| Crystal | Space group | Case | Theory | Remark | Density of states within about 0.2 eV of the Fermi level [states/eV per atom] |
|---|---|---|---|---|---|
| ordered Hf0.5Ti0.5NiSi | Amm2 | +3% (001) biaxial strain | optB86b-vdW | doubtful: the average over energy may be far from the value at the Fermi level itself, and can even change the other way | 0.653 |
| Pd6IrPt | P4/mmm | - | DFT-PBEsol | - | 1.684 |